Computed values

clean ruthenium (0001) versus OH-terminated amorphous HfO2 (6.7 OH/nm²), initial uptake of bis(ethylcyclopentadienyl)ruthenium after the inhibitor acetic acid (100 Pa; a layer with a one-molecule gap in each cell wherever it stays), under 10 Pa of precursor
functional: transition-state theory on r2SCAN+rVV10 (no better than guessing on published processes)
remark: this method missed its lab check on sticking probabilities; first steps on ideal surfaces, not a film's selectivity; one patch of a glass that a learned potential made; this approach missed its lab check on selectivity; uptake on HfO2 is rough; uptake on Ru(0001) is rough
log10 of the uptake rate on Ru(0001) over that on HfO2 (150 °C): 21.6
log10 of the uptake rate on Ru(0001) over that on HfO2 (250 °C): 17.0
log10 of the uptake rate on Ru(0001) over that on HfO2 (350 °C): 14.2